Computed values

Calculations on Cr replacing Ga in Ga1 In1 O4 Zn1 in No. 10 (Ga and Zn ordered in rows, charge +1, spin 1, about Cs symmetry, nucleus: Ga with 4 O at 1.87 to 1.88 Å, 3.18 Å from the atom with the most spin) with r2SCAN on HSE06 geometries yield a ⁶⁹Ga nuclear quadrupole coupling eQV_zz/h of 9.06 MHz and an integrated spin magnetization in the atom's Voronoi volume of 0.006 electrons.